When Sr4CoVO8 [Pmmn] is calculated with r2SCAN, the largest spin moment on one atom is 2.550 μB.
We ran BEEF-vdW on WIr2Co [Ama2] (remark: doubtful) and found that its volume is 14.0 Å³ per atom.
We ran evGW@r2SCAN on CdB2O4 [I4/m] (-3.6% uniaxial strain along [001], other dimensions held) and found that its calculated smallest direct gap is 6.564 eV.
When rutile GeO2 [P42/mnm] is calculated with WC, the electron effective mass is 0.23 electron masses.